compound & space group & system & method & remark & result \\
\hline
Ti4GeN2 & Cmcm & ε_[100] = +3%, uniaxial & mBEEF & - & density of states within about 0.4 eV of the Fermi level 0.463 states/eV per atom \\
Co8Fe4AlSi3 & Pm-3m & -3% biaxial strain in the (001) plane & r²SCAN & - & density of states within about 0.4 eV of the Fermi level 0.321 states/eV per atom; spin polarisation near the Fermi level -6.41 %; largest spin moment on one atom 3.038 μB \\
rhodium manganese nickel selenide (RhMnNi2Se8) & C2/m & pressurized to 1 GPa & vdW-DF2 & not the ground state & density of states within about 0.4 eV of the Fermi level 0.467 states/eV per atom; spin polarisation near the Fermi level -13.43 %; largest spin moment on one atom 2.638 μB \\
rubidium cobalt fluoride (Rb2CoF4) & I4/mmm & in the ferromagnetic phase & PBEsol & - & density of states within about 0.4 eV of the Fermi level 0.512 states/eV per atom; spin polarisation near the Fermi level -99.38 %; largest spin moment on one atom 2.615 μB \\
RuPtAl2 & Fmm2 & - & r2SCAN+rVV10 & - & density of states within about 0.4 eV of the Fermi level 0.223 states/eV per atom \\
Y2Ag2MgGa2 intermetallic & P1 & Cm site ordering & HSE06 & - & density of states within about 0.4 eV of the Fermi level 0.470 states/eV per atom \\
Cu5NiAl6 intermetallic & Cmmm & - & r²SCAN & - & density of states within about 0.4 eV of the Fermi level 0.203 states/eV per atom \\
Fe5Sn2Si & Cmmm & +3% uniaxial strain along [010], other dimensions held & PBEsol & not the ground state & density of states within about 0.4 eV of the Fermi level 1.073 states/eV per atom; spin polarisation near the Fermi level 9.89 %; largest spin moment on one atom 2.566 μB; energy relative to the unstrained cell 7.987 meV/atom; uniaxial stress, positive in tension 6.533 GPa \\
HfIr6Sn intermetallic & Cmmm & P4/mmm site ordering & r²SCAN & - & density of states within about 0.4 eV of the Fermi level 0.726 states/eV per atom \\
Ba3MnSb2O6 & P-3m1 & - & LDA & - & density of states within about 0.4 eV of the Fermi level 0.216 states/eV per atom; spin polarisation near the Fermi level 9.12 %; largest spin moment on one atom 4.216 μB \\
Fe6PtNi intermetallic & P4/mmm & P4/mmm atomic arrangement with 67% mixed pairs & AM05 & - & density of states within about 0.4 eV of the Fermi level 0.997 states/eV per atom; spin polarisation near the Fermi level -50.38 %; largest spin moment on one atom 2.696 μB \\
TaNb2Ru8Co intermetallic & Cm & under biaxial strain of -0.5% in the (001) plane & PBEsol & - & density of states within about 0.4 eV of the Fermi level 1.113 states/eV per atom; energy relative to the unstrained cell 1.416 meV/atom; mean in-plane stress, positive in tension -3.089 GPa \\